Relaxed structures from a DFT study of an O vacancy near the interface of HfSiO4 on Si(001)

They can include metastable forms and reference structures, such as a clean host or a free molecule. Learned potentials proposed many of the starting structures, and made any amorphous part.

A periodic cell (H8Hf38O175Si246), relaxed in HSE06:
467
Lattice="10.8885 10.8885 0 -10.8885 10.8885 0 -1.2979 0.0441 32.6726" pbc="T T T"
O 1.191 3.932 0.102
O 3.599 6.822 0.091
O 1.192 14.823 0.099
O 3.597 17.707 0.095
O -1.638 12.316 0.163
O 9.252 12.318 0.163
Si 4.824 5.77 0.435
Si 4.826 16.66 0.445
Si 0.25 5.229 0.459
Si -5.26 10.25 0.464
Si 5.624 10.25 0.461
Si 0.249 16.116 0.475
Si -3.462 8.66 0.647
Si 7.425 8.661 0.644
Si -2.777 13.392 0.635
Si 8.116 13.399 0.634
Si 2.549 7.928 0.721
Si -0.537 11.234 0.708
Si 10.353 11.237 0.711
Si 2.554 18.816 0.737
Si 2.275 2.884 0.763
Si 2.274 13.773 0.764
Si -1.558 4.189 1.738
Si -1.563 15.074 1.739
Si -4.441 6.875 1.802
Si 6.446 6.874 1.796
Si -4.399 12.134 1.771
Si 6.49 12.136 1.763
Si 3.844 4.153 1.905
Si -7.041 9.527 1.867
Si 3.842 9.526 1.861
Si -1.704 9.577 1.9
Si 9.184 9.577 1.897
Si 3.844 15.04 1.909
Si 1.042 1.415 2.063
Si 1.104 6.732 2.059
Si 1.04 12.302 2.061
Si 1.106 17.619 2.071
Si -3 5.493 3.097
Si -3.003 16.382 3.096
Si -0.33 8.176 3.229
Si -8.418 10.884 3.242
Si 2.47 10.883 3.24
Si -5.695 13.576 3.156
Si 5.195 13.575 3.155
Si -0.332 19.067 3.231
Si -0.31 2.854 3.298
Si -5.762 8.151 3.292
Si 5.123 8.15 3.286
Si -3.034 10.923 3.291
Si 7.853 10.925 3.286
Si -0.312 13.74 3.298
Si 2.506 5.432 3.385
Si 2.509 16.318 3.392
Si -4.325 14.976 4.499
Si 6.564 14.976 4.499
Si -1.697 6.821 4.569
Si -4.387 9.536 4.625
Si 1.08 9.525 4.574
Si 6.499 9.537 4.619
Si -7.079 12.276 4.579
Si -1.666 12.32 4.609
Si 3.81 12.275 4.578
Si 9.223 12.321 4.606
Si -1.698 17.71 4.568
Si 1.081 20.415 4.575
Si 1.083 4.108 4.687
Si 3.82 6.828 4.7
Si 1.081 14.994 4.689
Si 3.822 17.717 4.705
Si -0.275 10.922 5.92
Si 10.613 10.924 5.919
Si -5.671 16.317 5.943
Si 5.22 16.316 5.945
Si 2.446 2.713 5.982
Si -0.312 5.494 5.963
Si -3.023 8.171 5.968
Si 2.422 8.2 5.99
Si 7.864 8.173 5.965
Si -5.743 10.916 5.964
Si 5.146 10.915 5.962
Si 2.446 13.6 5.983
Si -3.013 13.663 5.96
Si 7.876 13.663 5.96
Si -0.313 16.382 5.962
Si 2.422 19.088 5.991
Si -1.649 4.12 7.332
Si -4.357 6.801 7.344
Si 1.052 6.84 7.322
Si -7.101 9.564 7.341
Si -1.636 9.555 7.28
Si 3.788 9.564 7.341
Si 9.252 9.555 7.278
Si -9.813 12.247 7.332
Si 1.076 12.246 7.333
Si -4.372 12.284 7.302
Si 6.516 12.284 7.301
Si -7.065 14.984 7.298
Si -1.649 15.008 7.332
Si 3.824 14.983 7.298
Si -4.358 17.69 7.342
Si 1.052 17.728 7.321
Si 2.443 5.467 8.636
Si -3.006 10.906 8.638
Si 7.883 10.906 8.637
Si 2.443 16.356 8.636
Si -0.285 2.741 8.68
Si -2.997 5.461 8.719
Si -5.736 8.18 8.685
Si -0.293 8.206 8.669
Si 5.152 8.179 8.684
Si -8.458 10.909 8.715
Si 2.431 10.908 8.716
Si -5.718 13.638 8.669
Si -0.285 13.63 8.68
Si 5.171 13.638 8.669
Si -2.998 16.35 8.718
Si -0.293 19.096 8.667
Si -1.673 1.373 10.018
Si 1.105 4.112 10.012
Si -7.117 6.819 10.034
Si 3.772 6.818 10.033
Si -1.637 6.853 10.042
Si -4.348 9.549 10.024
Si 6.541 9.549 10.023
Si -7.067 12.29 10.028
Si -1.673 12.261 10.018
Si 3.822 12.29 10.027
Si 1.106 15.001 10.011
Si -1.636 17.742 10.04
Si -4.378 4.095 10.061
Si -9.825 9.53 10.054
Si 1.064 9.529 10.054
Si -4.378 14.983 10.06
Si -3.038 2.702 11.412
Si -5.749 5.475 11.4
Si -0.253 5.487 11.359
Si -8.466 8.169 11.424
Si -3.005 8.191 11.416
Si 2.422 8.167 11.423
Si -11.207 10.898 11.371
Si -5.706 10.924 11.374
Si -0.319 10.897 11.37
Si 5.183 10.924 11.373
Si -3.038 13.59 11.411
Si -8.398 13.67 11.379
Si 2.492 13.671 11.379
Si -5.748 16.361 11.399
Si -0.252 16.376 11.358
Si -3.003 19.08 11.414
Si -1.643 4.119 12.649
Si -9.788 12.27 12.623
Si 1.103 12.269 12.62
Si -1.64 15.007 12.647
Si -7.057 9.56 12.709
Si 3.833 9.556 12.705
Si -4.398 6.835 12.757
Si 1.07 6.802 12.809
Si -1.661 9.56 12.79
Si -4.404 12.243 12.832
Si 6.485 12.243 12.831
Si -7.059 15.011 12.815
Si 3.83 15.013 12.817
Si -4.394 17.721 12.752
Si 1.071 17.692 12.809
Si -1.659 20.448 12.789
Si -0.236 2.759 13.918
Si -0.231 13.648 13.913
Si -3.036 5.405 14.029
Si -8.443 10.935 13.995
Si 2.445 10.931 13.989
Si -3.031 16.292 14.027
Si -0.321 8.172 14.145
Si 5.169 8.245 14.128
Si -5.722 8.251 14.136
Si -0.318 19.062 14.146
Si 2.469 5.476 14.191
Si -3.048 10.863 14.199
Si 7.842 10.861 14.197
Si -5.736 13.636 14.229
Si 5.153 13.635 14.228
Si 2.471 16.369 14.194
Si -1.586 1.449 15.274
Si -1.58 12.337 15.268
Si 1.054 4.04 15.401
Si -1.802 6.829 15.415
Si -9.737 9.562 15.377
Si 1.152 9.558 15.373
Si 1.059 14.927 15.398
Si -1.797 17.714 15.414
Si -7.033 6.881 15.541
Si 3.859 6.874 15.53
Si -7.221 12.28 15.497
Si 3.67 12.273 15.489
Si -4.281 4.075 15.557
Si -4.277 14.963 15.554
Si -4.37 9.496 15.681
Si 6.521 9.488 15.672
Si -0.503 5.303 16.562
Si -11.026 11.079 16.567
Si -0.134 11.079 16.562
Si -0.495 16.19 16.563
Si -5.261 5.878 16.692
Si -5.26 16.763 16.689
Si -2.531 2.966 16.787
Si -8.154 8.542 16.82
Si 2.737 8.529 16.806
Si -5.997 10.801 16.826
Si 4.893 10.789 16.813
Si -2.525 13.854 16.78
Si -3.561 7.546 16.879
Si -8.89 13.33 16.873
Si 2.005 13.326 16.865
Si -3.558 18.429 16.874
O -1.525 4.199 17.22
O -1.52 15.087 17.22
O -9.994 12.15 17.319
O 0.897 12.152 17.314
O 3.84 9.645 17.508
O -7.051 9.659 17.522
H -0.904 10.336 17.589
H -0.905 21.223 17.594
O 0.304 6.179 17.661
O 0.317 17.066 17.66
O -2.684 2.061 18.103
H -5.642 5.513 18.078
O -5.545 11.715 18.119
O 5.349 11.698 18.104
O -2.68 12.942 18.091
H -5.643 16.398 18.075
O -8.821 8.227 18.28
O 2.076 8.202 18.265
O 2.353 13.849 18.353
O -8.552 13.854 18.364
O -3.252 7.539 18.49
O -3.247 18.421 18.485
Hf 0.588 7.16 19.294
Hf 0.587 18.051 19.294
O -7.738 11.549 19.637
O 3.151 11.533 19.619
Si -6.106 11.897 19.618
Si 4.781 11.89 19.6
O -0.967 8.558 19.763
O -11.214 11.339 19.831
O -0.314 11.333 19.822
O -0.965 19.447 19.761
Hf -7.7 9.439 19.906
Hf 3.202 9.414 19.886
Hf -2.049 12.611 19.946
Hf -2.064 1.726 19.961
O -1.078 5.886 20.011
Hf -9.378 12.998 19.998
Hf 1.526 12.992 19.988
O -1.072 16.772 20.003
O 4.152 7.726 20.066
O -6.747 7.755 20.092
O -0.112 14.147 20.149
O -0.127 3.26 20.161
O 5.083 13.342 20.215
O 1.956 6.24 20.293
O 1.276 9.212 20.32
O -3.389 11.291 20.309
O 7.497 11.278 20.305
O -5.804 13.333 20.268
O -6.538 15.93 20.283
O 4.338 15.953 20.257
O 1.951 17.147 20.309
Hf -2.643 7.298 20.359
O -9.616 9.227 20.356
O -2.555 14.524 20.44
Hf -2.642 18.177 20.354
O -2.569 3.642 20.456
Si -0.221 9.84 20.493
O -5.691 10.549 20.484
O 5.194 10.539 20.467
Si -0.233 20.732 20.502
Si -1.182 4.393 20.728
Si 3.516 6.371 20.724
Si -1.17 15.276 20.716
Si 3.513 17.276 20.734
Si -6.65 14.507 21.041
Si 4.248 14.519 21
O -8.191 14.069 21.102
O 2.71 14.07 21.085
O -3.293 8.996 21.27
O 7.584 8.979 21.259
Si -4.265 10.374 21.449
Si 6.612 10.357 21.437
O -3.836 6.239 21.659
O -3.823 17.098 21.655
O -9.541 11.847 21.903
O 1.393 11.835 21.885
O 3.17 9.758 22.05
O -1.581 1.651 22.116
O -7.71 9.83 22.087
O -0.609 9.898 22.052
O -1.544 12.532 22.089
O -0.648 20.787 22.054
O -0.935 4.737 22.299
O -7.277 6.607 22.309
O 3.603 6.595 22.299
O -1.596 7.364 22.347
O -0.93 15.625 22.288
O -1.598 18.249 22.337
O -6.008 14.765 22.548
O 4.906 14.772 22.492
O 5.732 9.236 22.601
O -5.147 9.257 22.61
Si 2.666 11.177 22.715
O 6.898 11.448 22.652
O -3.969 11.469 22.664
Si -8.27 11.222 22.757
O 3.824 12.239 22.933
O -7.211 12.364 23.069
Si 7.996 12.548 23.129
Si -2.848 12.564 23.109
Si -1.226 6.042 23.224
Hf -3.541 8.006 23.189
Si -1.225 16.929 23.212
Hf -3.547 18.886 23.188
Hf -4.333 5.045 23.327
Hf -6.755 8.213 23.335
Hf 4.129 8.187 23.337
Hf -11.116 11.263 23.32
Hf -0.177 11.27 23.305
O -3.482 14.024 23.347
Hf -4.302 15.912 23.315
O -3.568 3.103 23.371
O -5.155 6.973 23.889
O 5.738 6.95 23.878
O -8.805 7.99 24.034
O 2.088 7.975 24.04
O -2.64 5.906 24.052
O -9.102 10.895 24.121
O 1.844 10.883 24.093
O -2.63 16.8 24.054
O 0.045 6.185 24.182
Hf 4.572 13.576 24.193
O 0.051 17.072 24.163
O -1.967 11.886 24.338
Hf -6.436 13.705 24.297
O 8.877 11.867 24.357
O -3.044 9.138 24.658
O 7.827 9.117 24.668
Si 1.359 6.782 24.89
O -0.24 10.012 24.945
Si 1.343 17.697 24.88
O 5.683 12.215 25.019
O -5.336 12.3 25.03
O -0.274 20.886 24.957
O -5.267 4.393 25.16
O 2.455 5.623 25.184
O -6.938 9.223 25.175
O 3.962 9.201 25.181
O -5.278 15.275 25.173
O 2.436 16.544 25.214
O 3.017 14.005 25.329
Hf -9.173 9.419 25.73
Hf 1.73 9.41 25.728
Hf -2.028 10.321 25.787
Hf 8.833 10.299 25.81
Si 2.632 4.266 26.107
O 0.977 7.647 26.206
Si 2.529 15.272 26.21
O 0.952 18.548 26.198
Si -4.999 12.021 26.567
Si 5.903 11.998 26.58
Si -6.381 9.293 26.699
Si 4.511 9.287 26.707
O 1.147 4.19 26.87
O 7.424 11.547 26.931
O -3.461 11.587 26.867
O 1.076 15.153 26.936
O -1.078 1.155 26.962
O -1.07 12.06 26.955
O -5.261 8.188 27.073
O 5.646 8.2 27.092
O -5.839 10.758 27.058
O 5.023 10.761 27.068
Hf -5.175 4.436 27.208
O -9.716 10.621 27.212
O 1.171 10.615 27.212
Hf -5.176 15.336 27.246
O -5.241 13.404 27.326
O 5.643 13.397 27.304
O -1.918 9.183 27.403
O -7.281 15.488 27.448
O 3.591 15.495 27.446
O -1.922 20.053 27.426
O -7.744 9.128 27.534
O 3.147 9.116 27.538
O -3.261 4.735 27.721
Si -10.7 11.651 27.829
Si 0.192 11.655 27.826
O -3.256 15.633 27.754
O -9.771 12.884 28.398
O 1.12 12.892 28.398
O -5.717 6.154 28.639
Si -5.11 7.663 28.623
Si 5.784 7.67 28.642
O -5.714 17.051 28.647
Hf 0.618 4.096 28.697
Hf -2.501 11.99 28.654
Hf 8.398 11.981 28.681
O -1.311 3.217 28.837
Hf 0.599 14.98 28.779
Si -2.431 8.898 28.898
O -1.32 14.103 28.873
Si -2.424 19.78 28.927
Si -2.228 4.602 28.957
O -0.911 5.613 29.022
O -3.526 7.695 28.99
Si -2.234 15.493 28.995
O -3.524 18.581 29.024
O -7.362 11.729 29.07
O 3.527 11.728 29.081
O -0.913 16.496 29.075
O -11.49 11.188 29.198
O -0.614 11.197 29.189
O -3.066 10.276 29.445
O 7.841 10.269 29.485
O -5.613 14.726 29.55
O 1.616 5.711 29.611
O -6.002 8.569 29.595
O 4.885 8.573 29.608
Si -8.593 12.578 29.575
Si 2.294 12.574 29.58
O 5.27 14.715 29.553
O 1.619 16.597 29.648
Hf 3.666 5.039 29.691
Hf -7.553 9.784 29.694
Hf 3.327 9.78 29.691
Hf 3.68 15.925 29.708
O -1.108 8.506 29.822
O -3.706 12.974 29.781
O 7.185 12.974 29.79
O -1.094 19.391 29.841
O -9.286 8.777 29.939
O 1.59 8.774 29.925
O -8.486 14.192 29.864
O 2.4 14.187 29.887
O -3.139 4.557 30.307
O -3.145 15.439 30.342
Si -4.317 3.415 30.428
Hf 0.168 7.004 30.378
Si -4.325 14.296 30.434
Hf 0.178 17.9 30.413
O -9.315 11.548 30.607
O 1.56 11.542 30.601
Hf 0.166 10.09 30.743
Hf -10.708 10.097 30.756
O 3.953 5.378 31.588
O -7.043 10.263 31.588
O 3.833 10.261 31.588
O 3.964 16.27 31.599
O -0.931 6.083 31.718
O -0.935 16.986 31.744
H 6.556 8.307 31.949
H -4.334 8.305 31.951
O -4.76 14.077 31.965
O 6.147 14.1 31.964
O 0.404 8.415 32.053
O -11.923 10.788 32.077
O -1.042 10.779 32.073
O 0.412 19.313 32.071
H -9.222 13.116 32.333
H 1.665 13.117 32.334
